Simulation summary

BEEF-vdW gives tetragonal Zn4BeS5 in I-4m2 a hole mass (harmonic mean over directions) of 0.443 m_e, a shear modulus (Hill average) of 37.37 GPa, a Young's modulus (Hill average) of 95.74 GPa, an elastic constant C11 of 129.6 GPa and an elastic constant C12 of 30.34 GPa.
rVV10 gives monoclinic PNO2Cl6 in C2/m (remark: doubtful) a hole mass (harmonic mean over directions) of 2.700 m_e.
GGA-PBEsol predicts that orthorhombic AlGa2In2P5 in Imm2 has a hole mass (harmonic mean over directions) of 0.215 m_e, a shear modulus (Hill average) of 41.76 GPa, a Young's modulus (Hill average) of 106.1 GPa, a Poisson's ratio (Hill average) of 0.271 and a Vickers hardness (empirical estimate) of 6.305 GPa.
mTASK gives monoclinic SrS3 in Pc a hole mass (harmonic mean over directions) of 0.995 m_e.
r2SCAN+D3(BJ) gives monoclinic Sr4SeSBr4 in C2/m a hole mass (harmonic mean over directions) of 1.057 m_e, a highest zone-centre vibration of the computed cell of 212.4 cm⁻¹ and an energy of mixing from Sr2SeBr2 and Sr2SBr2 in the R-3m structure of 2.412 meV/atom.
r2SCAN+rVV10 predicts that trigonal SnHf2S2Se4 in P3m1 has a hole mass (harmonic mean over directions) of 0.292 m_e.
r²SCAN predicts that NaGaAsH in P3m1 (remark: doubtful: two programs disagree under PBEsol) has a hole mass (harmonic mean over directions) of 0.197 m_e.
HSE gives rhombohedral Ga2Mg2O5 in R3m (remark: doubtful) a hole mass (harmonic mean over directions) of 2.440 m_e.
GGA-PBEsol predicts that tetragonal Fr2GeCl4 in I4/mmm has a hole mass (harmonic mean over directions) of 0.210 m_e, a shear modulus (Hill average) of 8.53 GPa, a Young's modulus (Hill average) of 22.47 GPa, an elastic constant C11 of 44.91 GPa and an elastic constant C12 of 8.84 GPa.
r2SCAN+D3(BJ) gives trigonal IrTeBr in P3m1 a hole mass (harmonic mean over directions) of 0.912 m_e.
LDA gives orthorhombic Y4SeS3Cl4 in Fmm2 (remark: doubtful) a hole mass (harmonic mean over directions) of 0.560 m_e.
HLE17 predicts that rhombohedral NaAsCO in R-3 has a hole mass (harmonic mean over directions) of 2.540 m_e.